Computed values

r²SCAN gives a neutral missing N atom (site 3 of 6) in NbTi<sub>4</sub>ZrN<sub>6</sub> (P3m1, #156) (48 atoms per supercell) an average outward movement of the atoms coordinating the defect site of 0.045 angstrom.

r²SCAN gives a neutral Si vacancy in PdNi3GeSi3 (R3) (32-atom cell) an average outward movement of the atoms coordinating the defect site of -0.017 angstrom and a maximum change in position of a host atom of 0.394 angstrom.

r²SCAN predicts that a neutral missing Zn atom in Zn<sub>4</sub>SrSi<sub>3</sub> (P4/mmm, #123) (32 atoms per supercell) has an average outward movement of the atoms coordinating the defect site of -0.032 angstrom and a maximum change in position of a host atom of 0.085 angstrom.

r²SCAN gives a neutral Pd vacancy (site 3 of 3) in Sr2Pd4P3Sb (P-4m2) (30-atom cell) an average outward movement of the atoms coordinating the defect site of -0.001 angstrom and a maximum change in position of a host atom of 0.385 angstrom.

r²SCAN predicts that a neutral missing S atom in NiSO<sub>4</sub> (Cmcm, #63) (48 atoms per supercell) (remark: not the ground state) has an average outward movement of the atoms coordinating the defect site of -0.260 angstrom and a maximum change in position of a host atom of 1.465 angstrom.

r²SCAN predicts that a neutral C vacancy in Ti2Nb3CN4 (P-6m2) (40-atom cell) has an average outward movement of the atoms coordinating the defect site of 0.105 angstrom and a maximum change in position of a host atom of 0.107 angstrom.

HSE06 gives a neutral missing In atom (site 2 of 2) in ordered In<sub>0.6</sub>Ga<sub>0.4</sub>N (Imm2, #44) (30 atoms per supercell) an average outward movement of the atoms coordinating the defect site of 0.185 angstrom and a maximum change in position of a host atom of 0.262 angstrom.

r²SCAN predicts that a neutral missing Zn atom (next to 6 Hf, 1 In and 4 Zn) in InZn<sub>3</sub>Hf<sub>2</sub> (Fmmm, #69) (36 atoms per supercell) has an average outward movement of the atoms coordinating the defect site of 0.013 angstrom and a maximum change in position of a host atom of 0.206 angstrom.

r²SCAN predicts that a neutral Au-on-Ag antisite in Mg2AuAg (P4/mmm) (32-atom cell) has an average outward movement of the atoms coordinating the defect site of -0.032 angstrom and a maximum change in position of a host atom of 0.054 angstrom.

r²SCAN predicts that a neutral missing In atom (site 1 of 3) in GaIn<sub>5</sub>P<sub>4</sub>Sb<sub>2</sub> (C222, #21) (24 atoms per supercell) has an average outward movement of the atoms coordinating the defect site of -0.371 angstrom and a maximum change in position of a host atom of 0.563 angstrom.

r²SCAN gives a neutral Cu-on-Ni antisite (next to 1 Cu and 11 Ni) in CuNi<sub>8</sub> (I4/mmm, #139) (27 atoms per supercell) an average outward movement of the atoms coordinating the defect site of 0.011 angstrom and a maximum change in position of a host atom of 0.019 angstrom.

r²SCAN gives a neutral Yb vacancy (14-fold site) in Yb5Cu2Cd (I4/mcm) (32-atom cell) an average outward movement of the atoms coordinating the defect site of -0.031 angstrom and a maximum change in position of a host atom of 0.188 angstrom.

r2SCAN+rVV10 gives a neutral missing N atom (site 5 of 6) in ordered Ga<sub>0.75</sub>Al<sub>0.25</sub>BN<sub>2</sub> (Cm, #8) (32 atoms per supercell) an average outward movement of the atoms coordinating the defect site of 0.471 angstrom and a maximum change in position of a host atom of 0.846 angstrom.

r²SCAN gives a neutral missing Ti atom (site 6 of 6) in Cu<sub>5</sub>RuTi<sub>6</sub> (P4mm, #99) (48 atoms per supercell) an average outward movement of the atoms coordinating the defect site of -0.051 angstrom and a maximum change in position of a host atom of 0.269 angstrom.

r²SCAN gives a neutral As vacancy (site 1 of 3) in Ga9NAs8 (P31m) (36-atom cell) an average outward movement of the atoms coordinating the defect site of -0.216 angstrom and a maximum change in position of a host atom of 0.737 angstrom.

r²SCAN predicts that a neutral Zr-on-Hf antisite in HfZrCr4 (F-43m) (24-atom cell) has an average outward movement of the atoms coordinating the defect site of 0.006 angstrom and a maximum change in position of a host atom of 0.009 angstrom.

r²SCAN predicts that a neutral missing Sc atom in Al<sub>5</sub>ScN<sub>6</sub> (P-4m2, #115) (48 atoms per supercell) has an average outward movement of the atoms coordinating the defect site of 0.329 angstrom and a maximum change in position of a host atom of 0.339 angstrom.

GGA-PBEsol gives the neutral Va_Al defect (3-fold site) in ErAl3C3 (P63/mmc, no. 194) (42-atom cell) an average outward movement of the atoms coordinating the defect site of 0.066 angstrom and a maximum change in position of a host atom of 0.108 angstrom.

r²SCAN gives a neutral missing Al atom (next to 8 Al, 1 Nb and 3 Ti) in Al<sub>6</sub>NbTi (C2/m, #12) (24 atoms per supercell) an average outward movement of the atoms coordinating the defect site of -0.030 angstrom and a maximum change in position of a host atom of 0.097 angstrom.

r²SCAN predicts that a neutral Ir-on-Zn antisite in GaZnIr<sub>2</sub> (Fm-3m, #225) (32 atoms per supercell) has an average outward movement of the atoms coordinating the defect site of 0.004 angstrom and a maximum change in position of a host atom of 0.016 angstrom.

GGA-PBEsol gives a neutral Ti vacancy in Ti2VO6 (P42/mnm) (36-atom cell) an average outward movement of the atoms coordinating the defect site of 0.133 angstrom and a maximum change in position of a host atom of 0.248 angstrom.

r²SCAN predicts that a neutral missing Ru atom in RuMoNb<sub>2</sub> (Fm-3m, #225) (32 atoms per supercell) has an average outward movement of the atoms coordinating the defect site of -0.046 angstrom and a maximum change in position of a host atom of 0.046 angstrom.

r²SCAN gives a neutral missing Si atom in Co<sub>2</sub>Sc<sub>2</sub>Si (C2/m, #12) (35 atoms per supercell) an average outward movement of the atoms coordinating the defect site of 0.051 angstrom and a maximum change in position of a host atom of 0.062 angstrom.

r²SCAN predicts that a neutral missing Li atom in ordered RbNa<sub>0.5</sub>Li<sub>0.5</sub>Te (P-4m2, #115) (24 atoms per supercell) has an average outward movement of the atoms coordinating the defect site of 0.191 angstrom and a maximum change in position of a host atom of 0.207 angstrom.

r²SCAN predicts that a neutral missing N atom (site 4 of 4) in Nb<sub>4</sub>TaCN<sub>4</sub> (I4mm, #107) (50 atoms per supercell) has an average outward movement of the atoms coordinating the defect site of -0.180 angstrom and a maximum change in position of a host atom of 0.416 angstrom.

HSE06 gives a neutral O vacancy (2-fold site) in K2WO3S (C2/m) (28-atom cell) an average outward movement of the atoms coordinating the defect site of 0.301 angstrom and a maximum change in position of a host atom of 0.304 angstrom.

r²SCAN gives a neutral Nb-on-Ge antisite in NbGe<sub>2</sub> (P6<sub>4</sub>22, #181) (27 atoms per supercell) an average outward movement of the atoms coordinating the defect site of 0.018 angstrom and a maximum change in position of a host atom of 0.112 angstrom.

r2SCAN+D3(BJ) predicts that a neutral missing Ca atom (site 1 of 2) in Ca<sub>3</sub>Sb<sub>2</sub>S<sub>4</sub>Te<sub>2</sub> (C2/m, #12) (33 atoms per supercell) has an average outward movement of the atoms coordinating the defect site of 0.135 angstrom and a maximum change in position of a host atom of 0.189 angstrom.

r²SCAN gives a neutral Cr-on-Co antisite in CoMn<sub>2</sub>Cr (P4/mmm, #123) (32 atoms per supercell) (remark: doubtful: a label or description may not fit the structure that was computed) an average outward movement of the atoms coordinating the defect site of 0.031 angstrom.

GGA-PBEsol predicts that a neutral Al vacancy in Au5Al (P-62m) (36-atom cell) has an average outward movement of the atoms coordinating the defect site of -0.014 angstrom and a maximum change in position of a host atom of 0.037 angstrom.

GGA-PBEsol gives a neutral missing In atom (next to 9 In and 3 Sn) in SnIn<sub>5</sub> (R32, #155) (24 atoms per supercell) an average outward movement of the atoms coordinating the defect site of -0.067 angstrom and a maximum change in position of a host atom of 0.138 angstrom.

r²SCAN predicts that a neutral Hf-on-Sn antisite in Sn<sub>2</sub>RhHf<sub>6</sub> (P-62m, #189) (27 atoms per supercell) has an average outward movement of the atoms coordinating the defect site of 0.035 angstrom and a maximum change in position of a host atom of 0.133 angstrom.